C3Si2Ti (P63mc, #186) was studied in PBEsol+DMFT, where its largest long-lived d-shell local moment in the paramagnetic state equals 0.055 μ_B and its maximum instantaneous local moment of a d shell equals 1.464 μ_B.